DFT results

1. HfV2SiC4 in P3m1: r2SCAN density of states within about 0.2 eV of the Fermi level 0.540 states/eV per atom
2. Sc4RuCo in P4/mmm: r2SCAN density of states within about 0.2 eV of the Fermi level 0.406 states/eV per atom, spin polarisation near the Fermi level 49.52 %, largest spin moment on one atom 1.303 μB
3. MnPtCu2 in P4/mmm, external pressure of 10 GPa: mTASK density of states within about 0.2 eV of the Fermi level 0.175 states/eV per atom, mean Fermi velocity 8.833 10⁵ m/s, spin polarisation near the Fermi level -6.13 %, largest spin moment on one atom 4.272 μB
4. RhCu7 in P-6m2, external pressure of 5 GPa: PBEsol density of states within about 0.2 eV of the Fermi level 0.396 states/eV per atom
5. CoCu3 in Cmmm, in the CoPt3 lattice: HSE06 density of states within about 0.2 eV of the Fermi level 0.284 states/eV per atom, spin polarisation near the Fermi level -14.14 %, largest spin moment on one atom 2.411 μB
6. Sc2ZrTiCo4 in P4/mmm, under biaxial strain of +3.6% in the (100) plane: LDA density of states within about 0.2 eV of the Fermi level 0.804 states/eV per atom, spin polarisation near the Fermi level 8.31 %, largest spin moment on one atom 0.621 μB
7. PtCu3 in Pmm2: AM05 density of states within about 0.2 eV of the Fermi level 0.351 states/eV per atom
8. Hf3Zr2N4 in C2/m, at 7.5 GPa: rev-vdW-DF2 density of states within about 0.2 eV of the Fermi level 0.357 states/eV per atom
9. Ca2MnBiO6 in C2/m, -2.4% [010] uniaxial strain, lateral dimensions fixed: r2SCAN density of states within about 0.2 eV of the Fermi level 0.178 states/eV per atom, spin polarisation near the Fermi level 4.24 %, largest spin moment on one atom 2.909 μB, energy relative to the unstrained cell 6.222 meV/atom, uniaxial stress, positive in tension -6.342 GPa
10. L12 Pt3Ga in Pm-3m, shear strain of +4.5% between the [110] and [001] directions: mBEEF density of states within about 0.2 eV of the Fermi level 0.543 states/eV per atom, mean Fermi velocity 3.751 10⁵ m/s, energy relative to the unstrained cell 11.37 meV/atom, shear stress 5.791 GPa
11. ZrTiCu in P4/nmm: r2SCAN density of states within about 0.2 eV of the Fermi level 0.596 states/eV per atom
12. CoPtNi2 in P4/mmm: v2-sregTM density of states within about 0.2 eV of the Fermi level 0.980 states/eV per atom, spin polarisation near the Fermi level -66.84 %, largest spin moment on one atom 1.862 μB
13. PdTaF6 in Fm-3m, at 4 GPa: r2SCAN (remark: doubtful: the average over energy may be far from the value at the Fermi level itself, and can even change the other way) density of states within about 0.2 eV of the Fermi level 0.980 states/eV per atom
14. Lu2WMo in P4mm: LDA density of states within about 0.2 eV of the Fermi level 0.821 states/eV per atom, mean Fermi velocity 3.417 10⁵ m/s
15. Pt5NiZn4 in P4/mmm: PBEsol density of states within about 0.2 eV of the Fermi level 0.583 states/eV per atom, spin polarisation near the Fermi level -39.24 %, largest spin moment on one atom 0.636 μB
16. Zr2IrCo3Si4 in P-4m2: r2SCAN+rVV10 density of states within about 0.2 eV of the Fermi level 0.473 states/eV per atom